Calculated properties

- rutile germanium dioxide (space group P42/mnm, No. 136), iron hopping between interstitial positions, path: the lowest for long-range travel along one line, charge +2: DFT-r2SCAN (remark: a change of spin could lower the barrier; the supercell may bias an open shell's anisotropy; not checked against measurements) dE_m/dε for in-plane biaxial strain, (001) plane (ε > 0 in tension) -92 meV/%, slope of the hopping barrier versus tensile strain for uniaxial loading along [100] -24 meV/%